Computed values

compound, space group, case, functional, result
CrB2, R-3m, -, r2SCAN-L, electronic DOS in a window of about ±0.2 eV centered on the Fermi energy 0.408 states/eV per atom
Pd3In, Pm-3m, -1% uniaxial strain along [001], DFT-PBEsol, lowest zone-center optical phonon frequency (negative if imaginary) 122.6 cm-1